Q: What does DFT-r2SCAN give for the (11-20) Ti2PBi surface [P63/mmc] (9.1 Å thick film)?
A: The E_surf is 1.45 J/m².

Task: estimate the DFT-HSE06 result for the (100) Au2Zn2In surface [P4/mbm] (3.9 Å thick film) (remark: doubtful: it includes the strain energy of another functional's geometry).
Answer: E_surf 0.83 J/m²

Q: What does BEEF-vdW give for the (11-20) NbCuSe2 surface [P63mc] (8.8 Å thick film) (remark: doubtful: it includes the strain energy of another functional's geometry)?
A: The E_surf is 0.94 J/m².

Task: estimate the DFT-PBEsol result for the (001) Pb4SnTe5 surface [I4/mmm] (16.0 Å thick film).
Answer: E_surf 0.25 J/m²

Task: estimate the DFT-PBEsol result for the (010) MnP-type IrSi surface (6.5 Å thick film).
Answer: E_surf 2.12 J/m²

Q: What does MACE-MPA-0 (machine-learned potential) give for the (101) PdSe surface [P42/mmc] (9.5 Å thick film)?
A: The E_surf is 0.59 J/m².

Task: estimate the DFT-PBEsol result for the (11-20) Ba5Sr2Au2 surface [P-3m1] (4.5 Å thick film).
Answer: E_surf 0.44 J/m²

Task: estimate the SevenNet-0 (machine-learned potential) result for the (11-20) surface of Ru2RhCoAl4 [R3m] (8.3 Å film).
Answer: E_surf 2.18 J/m²

Q: What does DFT-PBEsol give for the (101) Nb5VW4 surface [P4/mmm] (9.4 Å thick film)?
A: The E_surf is 3.43 J/m².

Q: What does DFT-PBEsol give for the (11-20) TaSi2C3 surface [P3m1] (8.5 Å thick film)?
A: The E_surf is 1.35 J/m².

Task: estimate the DFT-HSE06 result for the (10-10) Sc2ZnAl3 surface [P63/mmc] (4.6 Å thick film) (remark: doubtful: it includes the strain energy of another functional's geometry).
Answer: E_surf 1.38 J/m²

Q: What does MACE-MPA-0 (machine-learned potential) give for the (110) TaPt surface [P4/nmm] (11.8 Å thick film)?
A: The E_surf is 1.81 J/m².

Task: estimate the vdW-DF-cx result for the (100) NaCa3Bi2H surface [Immm] (11.5 Å thick film) (remark: doubtful: it includes the strain energy of another functional's geometry).
Answer: E_surf 0.96 J/m²

Q: What does DFT-HSE06 give for the (11-20) Ta3AsP2 surface [P-6m2] (8.3 Å thick film) (remark: doubtful: it includes the strain energy of another functional's geometry)?
A: The E_surf is 2.63 J/m².

Q: What does DFT-PBEsol give for the (100) TaAlB surface [Cmcm] (9.9 Å thick film)?
A: The E_surf is 3.10 J/m².

Task: estimate the DFT-r2SCAN result for the (001) MoPd12 surface [Im-3] (3.7 Å thick film).
Answer: E_surf 1.87 J/m²

Q: What does MACE-MPA-0 (machine-learned potential) give for the (10-10) surface of Ca3PdGa3Ge2 [P-62m] (17.9 Å film)?
A: The E_surf is 0.81 J/m².

Q: What does DFT-HSE06 give for the (001) orthorhombic CsMnO4 surface (7.9 Å thick film)?
A: The E_surf is 0.08 J/m².

Q: What does PET-OMat-S (machine-learned potential) give for the (10-10) surface of Y3IrNi2Al3 [P-62m] (12.1 Å film)?
A: The E_surf is 1.26 J/m².

Q: What does DFT (LDA) give for the (110) AgP3O8 surface [C2/m] (8.2 Å thick film) (remark: doubtful: it includes the strain energy of another functional's geometry)?
A: The E_surf is 0.51 J/m².

Q: What does DFT-HSE06 give for the (110) Ca3IrSn3 surface [C2/m] (8.4 Å thick film) (remark: doubtful: it includes the strain energy of another functional's geometry)?
A: The E_surf is 0.86 J/m².

Task: estimate the DFT (LDA) result for the (010) surface of LaSeO3F [P-1] (13.4 Å film) (remark: doubtful: it includes the strain energy of another functional's geometry).
Answer: E_surf 0.70 J/m²

Task: estimate the DFT (LDA) result for the (100) La4Sn2O surface [I4/mmm] (4.8 Å thick film) (remark: doubtful: it includes the strain energy of another functional's geometry).
Answer: E_surf 0.92 J/m²

Q: What does HSE12s give for the (110) ZrNbN surface [P4/nmm] (9.3 Å thick film) (remark: doubtful: it includes the strain energy of another functional's geometry)?
A: The E_surf is 1.97 J/m².

Q: What does DFT-PBEsol give for the (11-20) surface of Sc4Cu2ZnAl [R-3m] (11.6 Å film)?
A: The E_surf is 1.42 J/m².

Task: estimate the DFT-r2SCAN result for the (110) ScTe surface [P4/nmm] (14.1 Å thick film).
Answer: E_surf 0.39 J/m²

Q: What does DFT-PBEsol give for the (11-20) WC-type HfS surface (11.7 Å thick film)?
A: The E_surf is 2.12 J/m².

Task: estimate the DFT-PBEsol result for the (0001) Nb3C2 surface [R-3c] (7.5 Å thick film).
Answer: E_surf 3.57 J/m²

Q: What does DFT-r2SCAN give for the (010) Mg3In2Ga surface [Cmmm] (13.6 Å thick film)?
A: The E_surf is 0.65 J/m².

Task: estimate the DFT-PBEsol result for the (11-20) RbIrTe2 surface [R-3m] (10.3 Å thick film).
Answer: E_surf 0.62 J/m²

Task: estimate the DFT (LDA) result for the (0001) surface of Rh2In3 [P-3m1] (21.9 Å film) (remark: doubtful: it includes the strain energy of another functional's geometry).
Answer: E_surf 1.12 J/m²

Q: What does PET-OMat-S+D3(BJ) (machine-learned potential) give for the (100) ordered InP0.4As0.6 surface [I-4m2] (8.5 Å thick film)?
A: The E_surf is 0.70 J/m².